At the r2SCAN+rVV10 level, the reaction O-[C6H11]* + Hf(NMe2)4 → O-Hf(NMe2)3* + [C6H11]NMe2 (Hf(NMe2)4 = tetrakis(dimethylamido)hafnium) at a full inhibitor layer of 3-hexyne (bound by hexyne + H* → C6H11*; 2.5 per nm²), less one molecule per cell, on a-HfO2 (6.7 OH/nm²) (1.19 nm² supercell) (remark: an unconfirmed saddle; one patch of a glass that a learned potential made) shows a C–N distance of the forming or breaking bond in the activated complex of 1.48 angstrom, a Hf–O distance of the forming or breaking bond in the activated complex of 2.04 angstrom, a C–O distance of the forming or breaking bond in the activated complex of 1.83 angstrom and a Hf–N distance of the forming or breaking bond in the activated complex of 2.41 angstrom. According to r2SCAN+rVV10, the reaction N-[C4H8O]* + Hf(NEtMe)4 → N-Hf(NEtMe)3* + [C4H8O]NEtMe* (Hf(NEtMe)4 = tetrakis(ethylmethylamido)hafnium) at a full inhibitor layer of butanal (bound by butanal → C4H8O*; 0.9 per nm²) on amorphous Si3N4 with 4.3 NH2 and 4.3 NH per nm² (1.16 nm² cell) (remark: an unconfirmed saddle; one patch of a glass that a learned potential made; the slab has a lower form) has a shorter of the two C-N distances involved in the reaction at the transition state of 2.77 angstrom, a reacting C-N distance at the transition state (longer of two) of 3.22 angstrom, a shorter of the two Hf-N distances involved in the reaction at the transition state of 2.13 angstrom and a reacting Hf-N distance at the transition state (longer of two) of 2.26 angstrom.